CsRb<sub>3</sub>H<sub>4</sub>Se<sub>4</sub> (space group #1)
functional: AM05
atomic volume: 31.3 Å3/atom

B2NP (space group P-4m2)
functional: DFT-r2SCAN
remark: without LO-TO splitting
highest Γ-point phonon frequency: 922 cm⁻¹

BeMgCd<sub>2</sub>Te<sub>2</sub>Se<sub>2</sub> (space group #35)
functional: DFT-PBEsol
remark: doubtful
ε(0): 10.2

AlBiO<sub>4</sub> (space group #65)
functional: DFT-r2SCAN
calculated bandgap energy: 0.44 eV